Simulation summary

## Co1 Cu1 W6 in Pm-3, No. 200
DFT (LDA) results
spin polarisation near the Fermi level: -10.78 %
largest spin moment on one atom: 0.336 μB

## cobalt dioxide, freestanding sheet, uniaxially strained in-plane by +3.2%, normal to a shortest lattice vector, remaining dimensions unchanged
DFT (LDA) results
remark: doubtful: the smearing may have much effect on the result
spin polarisation near the Fermi level: -55.94 %
largest spin moment on one atom: 0.665 μB

## O6 Ru1 Sr2 Ti1 in I4/m, No. 87, -1.2% equibiaxial strain in (100)
DFT-PBE results
spin polarisation near the Fermi level: -74.74 %
largest spin moment on one atom: 1.365 μB
energy relative to the unstrained cell: 3.813 meV/atom
mean in-plane stress, positive in tension: -3.982 GPa

## manganese disulfide in Pa-3, No. 205
DFT-r2SCAN results
spin polarisation near the Fermi level: -86.36 %
largest spin moment on one atom: 1.176 μB
experimental value: MnS2 (pyrite, Pa-3): ordered moment = 5 μB (for Mn)

## Ag1 Co1 Cu4 in Cm, No. 8
DFT-PBE results
spin polarisation near the Fermi level: -61.74 %
largest spin moment on one atom: 1.528 μB

## Fe3 Ni2 in Fmmm, No. 69, +1% equibiaxial strain in (001)
DFT-PBEsol results
remark: doubtful
spin polarisation near the Fermi level: -17.95 %

## SRO in P4/mbm, No. 127
DFT-PBE results
remark: doubtful
spin polarisation near the Fermi level: -33.43 %

## Ca1 O2 Ru1 S1 in P4/mmm, No. 123
DFT-PBE results
remark: doubtful
spin polarisation near the Fermi level: 17.61 %
largest spin moment on one atom: 0.410 μB

## Fe2 Ni3 Pt3 in Pmm2, No. 25, +2.4% equibiaxial strain in (001), other strain components zero
DFT-PBEsol results
spin polarisation near the Fermi level: -54.81 %
largest spin moment on one atom: 3.143 μB
energy relative to the unstrained cell: 20.49 meV/atom
mean in-plane stress, positive in tension: 11.20 GPa

## La2 Mo1 N2 O2 in P-6m2, No. 187
LAK results
remark: doubtful
spin polarisation near the Fermi level: 15.46 %

## Co1 Mo1 Si1 in F-43m, No. 216, same cell size and shape as HfCoSi
DFT-PBEsol results
remark: doubtful
spin polarisation near the Fermi level: 57.48 %

## spinel Mg2VO4, in the ferromagnetic phase
revPBE results
remark: doubtful
spin polarisation near the Fermi level: 100 %